Calculated properties

DFT-r2SCAN predicts that ZrMn6Sn2Ge2As2 [P6/mmm] has a computed bandgap energy of 0.00 eV.

r²SCAN+rVV10 predicts that Cs3Mo5S10Cl3 [P21] has a computed bandgap energy of 1.57 eV.

r²SCAN+rVV10 gives Ra3BiO3Br3 [Pnma] a computed bandgap energy of 4.22 eV.

r²SCANh predicts that Cd4Ga3Al5S16 [I-4] has a computed bandgap energy of 3.70 eV.

DFT-HSE06 predicts that CsBrF6 (caesium hexafluorobromate) [R-3] has a computed bandgap energy of 5.24 eV.

DFT-HSE06 predicts that CsPdF3 [I4/mcm] has a computed bandgap energy of 1.37 eV.

DFT-r2SCAN predicts that SrCrSb [Pnma] has a computed bandgap energy of 0.40 eV.

DFT-HSE06 gives Ca4SbPO [I4mm] a computed bandgap energy of 1.86 eV.

r²SCAN+rVV10 gives Mg11Bi8 [P-3m1] a computed bandgap energy of 0.00 eV.

DFT-r2SCAN gives ScOs2O6 [P21/c] a computed bandgap energy of 0.00 eV.

DFT-HSE06 predicts that CsAuS [Cmcm] has a computed bandgap energy of 2.72 eV.

DFT-r2SCAN gives BaCeO3 [R-3c] (no spin) a computed bandgap energy of 2.66 eV. As measured, BaCeO3 (Pnma) has an optical gap of 3.1 eV (powder, onset of absorption edge, air-annealed, optical transmission).

HSEsol predicts that NaLiAl2Te4 [I-4] has a computed bandgap energy of 3.15 eV.

DFT-r2SCAN gives RbAlO2 (rubidium aluminate) [Fd-3m] a computed bandgap energy of 4.26 eV.

DFT-r2SCAN predicts that ScInO3 [R3c] has a computed bandgap energy of 3.50 eV.

HSEsol gives Ba4As3 [I-43d] a computed bandgap energy of 0.00 eV.

DFT-HSE06 gives LiTl3Br6 [Fm-3m] a computed bandgap energy of 1.62 eV.

r²SCAN+rVV10 predicts that Hg6PtCl4 [C2/m] has a computed bandgap energy of 0.00 eV.

DFT-r2SCAN predicts that SrBr (strontium monobromide) [Ibam] has a computed bandgap energy of 0.00 eV.

DFT-HSE06 gives NaNbN2 [R-3m] a computed bandgap energy of 1.90 eV.

r²SCAN+D3 predicts that Cd(OH)2·H2O [Cmc21] has a computed bandgap energy of 2.96 eV.

DFT-HSE06 gives ordered Ca2Mg0.5Hg0.5P2 [Cm] a computed bandgap energy of 1.77 eV.

DFT-HSE06 gives Li2FeO3 [Fddd] a computed bandgap energy of 2.49 eV.

DFT-HSE06 predicts that KPtAs [P213] has a computed bandgap energy of 0.00 eV.

DFT-HSE06 gives Cs2KYCl6 [Fm-3m] a computed bandgap energy of 6.44 eV.

DD-RSH-CAM with spin-orbit coupling gives Ba2ZnN2 [I4/mmm] a computed bandgap energy of 1.60 eV.

DFT-HSE06 gives Li2CuN [P6/mmm] a computed bandgap energy of 0.62 eV.

GW (G0W0@r²SCAN) predicts that CsZnAs [P63/mmc] (start: r²SCAN) has a computed bandgap energy of 1.38 eV.

DFT-r2SCAN gives EuRh2Sb [Cmcm] a computed bandgap energy of 0.00 eV.

DFT-HSE06 predicts that LaAuSn [F-43m] has a computed bandgap energy of 0.33 eV.

DFT-r2SCAN predicts that Y2SiIBr [P3m1] has a computed bandgap energy of 0.28 eV.

DFT-HSE06 gives Ba2RhIrN2 [P42/mnm] a computed bandgap energy of 0.00 eV.